DFT results

Q: What does DFT-r2SCAN give for H at the (10-11)[1-210] symmetric tilt grain boundary in hcp Ru (most stable interstitial site, one solute atom per 0.66 nm²) (remark: this method missed its lab check)?
A: The E_seg relative to an interstitial site in bulk Ru (negative if bound) is -0.06 eV.